Calculated properties

HSE06 + SOC predicts that conduction-band electrons in tetragonal BaRh2Ge2 (barium rhodium germanide) [I4/mmm] has a peak τ-scaled power factor σS²/τ at 300 K of 0.0034 ×10¹⁰ W/(m K² s), a peak τ-scaled power factor σS²/τ at 600 K of 0.064 ×10¹⁰ W/(m K² s) and a peak τ-scaled power factor σS²/τ at 900 K of 0.36 ×10¹⁰ W/(m K² s).

HSE06 + SOC gives p-type carriers in trigonal Ba2SrO3 (barium strontium oxide) [P-3m1] a peak τ-scaled power factor σS²/τ at 300 K of 28 ×10¹⁰ W/(m K² s), a peak τ-scaled power factor σS²/τ at 600 K of 48 ×10¹⁰ W/(m K² s) and a peak τ-scaled power factor σS²/τ at 900 K of 58 ×10¹⁰ W/(m K² s).

r2SCAN + SOC gives electrons in ZnRe2O8 [P-3m1] (remark: The electrons are so heavy that they may hop rather than move in bands, which the calculation assumes) a peak τ-scaled power factor σS²/τ at 300 K of 13 ×10¹⁰ W/(m K² s), a peak τ-scaled power factor σS²/τ at 600 K of 14 ×10¹⁰ W/(m K² s) and a peak τ-scaled power factor σS²/τ at 900 K of 13 ×10¹⁰ W/(m K² s).

r2SCAN + SOC predicts that p-type carriers in monoclinic RbNaLi6Si2O8 [C2/m] (remark: The holes are so heavy that they may hop rather than move in bands, which the calculation assumes) has a peak τ-scaled power factor σS²/τ at 300 K of 6.4 ×10¹⁰ W/(m K² s), a peak τ-scaled power factor σS²/τ at 600 K of 7.3 ×10¹⁰ W/(m K² s) and a peak τ-scaled power factor σS²/τ at 900 K of 7.7 ×10¹⁰ W/(m K² s).

r2SCAN + SOC predicts that p-type carriers in monoclinic C16H16I2O14Zn2 [C2] (remark: The holes are so heavy that they may hop rather than move in bands, which the calculation assumes) has a peak τ-scaled power factor σS²/τ at 300 K of 3.6 ×10¹⁰ W/(m K² s), a peak τ-scaled power factor σS²/τ at 600 K of 3.0 ×10¹⁰ W/(m K² s) and a peak τ-scaled power factor σS²/τ at 900 K of 2.5 ×10¹⁰ W/(m K² s).

HSE06 + SOC predicts that conduction-band electrons in monoclinic BiAsTe3 [P21/m] has a peak τ-scaled power factor σS²/τ at 300 K of 11 ×10¹⁰ W/(m K² s), a peak τ-scaled power factor σS²/τ at 600 K of 20 ×10¹⁰ W/(m K² s) and a peak τ-scaled power factor σS²/τ at 900 K of 26 ×10¹⁰ W/(m K² s).

r2SCAN + SOC gives p-type carriers in tetragonal potassium tetraperoxotantalate(V) [I-42m] (remark: The holes are so heavy that they may hop rather than move in bands, which the calculation assumes) a peak τ-scaled power factor σS²/τ at 300 K of 11 ×10¹⁰ W/(m K² s), a peak τ-scaled power factor σS²/τ at 600 K of 12 ×10¹⁰ W/(m K² s) and a peak τ-scaled power factor σS²/τ at 900 K of 11 ×10¹⁰ W/(m K² s).

r2SCAN + SOC predicts that conduction-band electrons in monoclinic BEL [C2/c] has a peak τ-scaled power factor σS²/τ at 300 K of 13 ×10¹⁰ W/(m K² s), a peak τ-scaled power factor σS²/τ at 600 K of 20 ×10¹⁰ W/(m K² s) and a peak τ-scaled power factor σS²/τ at 900 K of 20 ×10¹⁰ W/(m K² s).

r2SCAN + SOC gives p-type carriers in trigonal BaTaSbO6 [P-31c] a peak τ-scaled power factor σS²/τ at 300 K of 9.2 ×10¹⁰ W/(m K² s), a peak τ-scaled power factor σS²/τ at 600 K of 14 ×10¹⁰ W/(m K² s) and a peak τ-scaled power factor σS²/τ at 900 K of 15 ×10¹⁰ W/(m K² s).

HSE06 + SOC gives p-type carriers in tetragonal BeZnGe2As4 [I-4] a peak τ-scaled power factor σS²/τ at 300 K of 7.5 ×10¹⁰ W/(m K² s), a peak τ-scaled power factor σS²/τ at 600 K of 28 ×10¹⁰ W/(m K² s) and a peak τ-scaled power factor σS²/τ at 900 K of 58 ×10¹⁰ W/(m K² s).

HSE06 + SOC predicts that conduction-band electrons in monoclinic sodium zinc orthosilicate [Pc] has a peak τ-scaled power factor σS²/τ at 300 K of 2.8 ×10¹⁰ W/(m K² s), a peak τ-scaled power factor σS²/τ at 600 K of 7.7 ×10¹⁰ W/(m K² s) and a peak τ-scaled power factor σS²/τ at 900 K of 14 ×10¹⁰ W/(m K² s).

HSE06 + SOC predicts that conduction-band electrons in monoclinic Zn2Sn2As3N [C2] has a maximum S²σ/τ at 600 K for abs(S) ≥ 100 μV/K of 2.4 ×10¹⁰ W/(m K² s) and a maximum S²σ/τ at 900 K for abs(S) ≥ 100 μV/K of 5.5 ×10¹⁰ W/(m K² s).